Computed values

Formula, Symmetry, System, Method, Result, measured
dimorphite (As4S3), -, (430) surface plane, r2SCAN+rVV10, surface energy per unit area 0.16 J/m², -
Ho2NiSi, "Amm2, no. 38", -, r²SCAN, crystal density 8.34 g/cm3; energy above the convex hull of competing phases 41 meV atom⁻¹; N(EF) 0.67 per eV per atom, -
Ba2PBr, "R-3m, no. 166", -, r2SCAN+rVV10, crystal density 4.35 g/cm3; energy above the convex hull of competing phases -63 meV atom⁻¹; energy of cohesion 4.22 eV atom⁻¹, density = 4.33 g/cm³ (anti-α-NaFeO2 type)
MgHgSe2, "Pmn2_1, no. 31", -, AMSET (on r2SCAN's bands), μn in the cell 184.4 cm²/(V s); hole mobility in the cell 18.3 cm²/(V s), -